rev-vdW-DF2 run on 5-atom iron cluster adsorbed on the α-cristobalite SiO2(101) surface bearing 2.4 trimethylsiloxy and 2.4 OH groups per nm², lowest-lying isomer found, unreacted with the support (remark: the same calculation in r2SCAN+rVV10 missed its lab check; may include a change of the surface itself; an atom lies within the surface; includes the cost of raising sunken adatoms to the surface; rests on an intact structure that is metastable against reacting with the surface) finished: binding energy per atom against isolated adatoms (positive if bound) = 2.09 eV, energy to detach one atom as an isolated adatom = 2.79 eV
r²SCAN with HSE06 band edges run on hafnium(IV) oxide (#137), Co_i, under the most favourable growth conditions for the dopant, Δμ_Co = 0 eV relative to the elemental phase (remark: a lower state may be missing; not checked against measurements) finished: formation energy with Fermi level at valence band top (charge +6) = -11.34 eV, formation energy with Fermi level at valence band top (charge +5) = -9.95 eV, formation energy with Fermi level at valence band top (charge +4) = -6.96 eV, formation energy with Fermi level at valence band top (charge +3) = -5.81 eV, formation energy with Fermi level at valence band top (charge +2) = -3.24 eV, formation energy with Fermi level at valence band top (charge +1) = -0.25 eV
HSE06 hybrid DFT run on alpha-Al2O3 (R-3c), Re on Al's site, charge +2, spin 1, about C1 symmetry, nucleus: O with 1 Re at 1.90 Å and 3 Al at 1.90 to 2.11 Å, 1.9 Å from the atom with the most spin (remark: the sign means little, as η is near 1) finished: quadrupole coupling eQVzz/h of ¹⁷O = 3.02 MHz, field-gradient asymmetry η = 0.90
RPBE-D3//r²SCAN+rVV10 run on AlMe2(OiPr) adsorbed on bare β-Si3N4(0001), coverage 0.67 per nm², reacted: split into Al (on N), 2 × CH3 (on Si) and C3H7O (on Si), 2 Al-C and 1 Al-O bonds opened (remark: not checked against measurements; counts from the monomer, though the vapour can be largely dimers; the surface is metastable, as it has a lower form; other products may be lower) finished: reactive adsorption energy from the gas (negative if exothermic) = -6.86 eV